hexagonal Ni2AsSb (11-20) surface (P-6m2), 7.5 Å thick film by PBEsol → density of electronic states g(E) within roughly 0.2 eV on either side of the Fermi level 0.595 states/eV per atom
B2 FeCo by PBE (remark: doubtful) → density of electronic states g(E) within roughly 0.2 eV on either side of the Fermi level 0.644 states/eV per atom
PtTe2 (P-3m1), (10-10) surface, 10.5 Å film by PBE → density of electronic states g(E) within roughly 0.2 eV on either side of the Fermi level 0.329 states/eV per atom
CuO (P42/mmc), (101) surface, 10.3 Å film by PBE → density of electronic states g(E) within roughly 0.2 eV on either side of the Fermi level 0.624 states/eV per atom
δ-WN (P-6m2) by PBE → density of electronic states g(E) within roughly 0.2 eV on either side of the Fermi level 0.476 states/eV per atom, mean magnitude of the group velocity on the Fermi surface 7.440 10⁵ m/s
tetragonal NiPtSi (100) surface (I-4m2), 5.8 Å thick film by PBE → density of electronic states g(E) within roughly 0.2 eV on either side of the Fermi level 0.297 states/eV per atom
ZrGa2-type Al2Ti (100) surface, 5.9 Å thick film by LDA → density of electronic states g(E) within roughly 0.2 eV on either side of the Fermi level 0.713 states/eV per atom
orthorhombic MnNb2Si6 (C222) by PBE → density of electronic states g(E) within roughly 0.2 eV on either side of the Fermi level 0.270 states/eV per atom, spin polarisation near the Fermi level -51.19 %, maximum local spin moment 0.977 Bohr magnetons